| formula | symmetry | case | theory | remark | ΔE_sub [eV] |
|---|---|---|---|---|---|
| Co9 Cu1 Ta1 W1 | R3m, #160 | Ti replacing Ta, sublattice concentration 1/4 | PBEsol | - | -0.34 |
| Al1 Ga2 In3 N6 | R3, #146 | Cd replacing Ga (site 1 of 2), sublattice concentration 1/4 | PBEsol | - | 2.88 |
| KAg3ZrSe4 | P-43m | S substituting for Se, 1 in 16 | PBEsol | - | -0.26 |
| Ag6 In1 Sb1 | P4/mmm, #123 | Au replacing Ag (next to 8 Ag, 2 In and 2 Sb), sublattice concentration 1/24 | MACE-MPA-0 (machine-learned potential) | - | -0.16 |
| Sr2SnO4 (strontium orthostannate) | P42/ncm, #138 | Ta replacing Sn, sublattice concentration 1/4 | SCAN+rVV10 | doubtful: it includes the strain energy of another functional's geometry | -2.43 |
| C3 P2 Ti5 | R-3m, #166 | Si replacing C (site 1 of 2), sublattice concentration 1/12 | HSE06 | - | 2.90 |
| As3 Br1 O6 Pb2 | P21/m, #11 | Te replacing Br, sublattice concentration 1/4 | PBEsol | - | 2.52 |
| Cu1 Mg5 Rh6 | C2/m, #12 | Pd replacing Rh (next to 2 Cu, 6 Mg and 6 Rh), sublattice concentration 1/12 | SevenNet-0 (machine-learned potential) | - | -0.73 |